DFT results

| Formula | Symmetry | Case | Functional | Theoretical energy band gap [eV] |
|---|---|---|---|---|
| cesium monoxide (Cs2O) | - | two-dimensional (2D) nanosheet | HSE06 | 1.27 |
| monoclinic SrTa2Sb2O11 | Cm | - | RS-DDH | 4.42 |
| monoclinic SnSiO4 | Cc | - | r2SCAN | 3.68 |
| C10H4F2O2S | Pnma | - | rVV10 | 3.15 |